crystal  symmetry  functional  remark  result
CaCoOTe  P63mc  r²SCAN+rVV10  -  largest atomic magnetic moment 2.02 μB; magnetisation μ0M 0.00 T; energy of the lowest non-ferromagnetic order relative to the ferromagnetic state -92 meV per magnetic atom
monoclinic In7TiV8O32  C2/m, #12  HSE  the magnetic order is undecided  largest atomic magnetic moment 0.67 μB; magnetisation μ0M 0.02 T